First-principles data

formula	case	theory	remark	binding energy E_b of the zirconium 3d5/2 level with respect to the vacuum level of the surface without adsorbates (calibrated to one measured line) [eV]
bare m-ZrO₂(1̄11) surface	surface Zr atom (bonded to 6 O, and to F of the adsorbate; 1.1 Å below the adsorbate-free surface's top heavy atom; one of 3 alike) beside intact adsorbed WF6, at a coverage of 0.75/nm²	PBEsol ΔSCF on r2SCAN+rVV10 geometries	its lab check passed, but had no case like this; its calibration, in a metal, may not carry over; at best metastable, as a reacted form is lower; less sure for a transition metal in a compound	186.62